Compound  Space group  System  Method  Remark  Relaxed ΔW_sep per P atom (bulk-to-surface E_seg, negative if embrittling) [eV]  Relative change in relaxed W_sep vs. the pure crystal [%]  Ideal work of separation to form two relaxed surfaces [J/m²]
molybdenum disilicide (MoSi₂)  I4/mmm, #139  (001) cleavage through a layer of substitutional P on Si sites, C11b structure, P sheet of 2.44 nm⁻² or 1 per 4 primitive surface cells, uncharged cell, fracture plane between atomic layers spaced 1.33 Å, Si outermost on each face  r²SCAN+rVV10 on r²SCAN geometries  not checked against measurements  -1.03  -7.3  5.07